CoNi3Si8 (space group No. 69), neutral antisite Co on the Si sublattice (Co(Si)), 24-atom supercell, referenced to the pure elements by DFT-PBEsol -> defect formation energy 0.84 eV
SrSbAsO6 (space group No. 149), (11-20) slab, 7.7 Å thick by PBEsol+D3(BJ) (remark: doubtful: it includes the strain energy of another functional's geometry) -> γ_surf 1.39 J m⁻²
Fe2Pt5Ni7 (space group No. 123), Zn dopant on a Ni site (Zn(Ni)) (site 3 of 4), 14.3% Zn doping by DFT (LDA) -> mean density of states in a window of roughly ±0.4 eV centred on EF 1.293 states/eV per atom, spin polarisation of the electronic states near the Fermi level -33.96 %, M_tot per cell 10.1 Bohr magnetons, maximum local spin moment 2.712 Bohr magnetons
TiAuAl (space group No. 216), Hg dopant on an Al site (Hg(Al)), 1 in every 8 substituted by DFT (r2SCAN) -> ΔE_sub 1.69 eV
BaSr2AlO (space group P4/mmm) by r2SCAN+rVV10 -> computed bandgap energy 0.00 eV
zirconium orthogermanate (ZrGeO4) (space group No. 14), (010) slab, 4.7 Å thick by DFT (LDA) -> E_vac − E_CBM 5.07 eV
Al3PAs2 (space group No. 186), (10-10) slab, 3.4 Å thick by hybrid DFT (HSE06) -> computed minimum direct band gap 3.401 eV
Zr3Ti2TaN6 (space group C2/m), (010) surface, 4.7 Å film by hybrid DFT (HSE06) -> mean density of states in a window of roughly ±0.2 eV centred on EF 0.423 states/eV per atom